Calculated properties

* ordered Mg3Sb0.5P0.5As (space group Fmm2, no. 42): PBE+D3(BJ) (remark: doubtful: it includes the strain energy of another functional's geometry) Mg3PAs–Mg3SbAs mixing energy (Pm endmembers as reference) -7.136 meV per atom